Calculated properties

CCSD(T)//PBE0-D3(BJ) gives the gas-phase reaction Al(CH3CH(CH3)O)I2 → AlHI2 + CH3C(CH3)O (remark: not checked against measurements) a heat of reaction, ΔH, at 298 K of 186.1 kJ mol⁻¹.